Simulation summary

| Formula | Symmetry | System | Method | Result |
|---|---|---|---|---|
| tetragonal intermetallic TiAg | #129 | (110) facet, 8.0 Å film | EAM (force field) | specific surface energy 1.18 J m⁻² |
| monoclinic ordered Ga$_{0.8}$Al$_{0.2}$P | #8 | - | DFT-LDA | theoretical max. energy gap near E$_F$ 1.392 eV; theoretical E$_{LUMO}$ − E$_{HOMO}$ 1.392 eV |